First-principles data

1. ZnBeO<sub>2</sub> (Pna2<sub>1</sub>): r²SCAN high-frequency dielectric constant ε<sub>∞</sub> (r2SCAN) 3.53
2. MgZr<sub>2</sub>O<sub>5</sub> (Cmcm): r²SCAN high-frequency dielectric constant ε<sub>∞</sub> (r2SCAN) 3.73
3. In3AlSb2As2 (C2): r²SCAN high-frequency dielectric constant ε<sub>∞</sub> (r2SCAN) 12.40
4. CuTe<sub>2</sub>I (P2<sub>1</sub>/c): r²SCAN high-frequency dielectric constant ε<sub>∞</sub> (r2SCAN) 10.26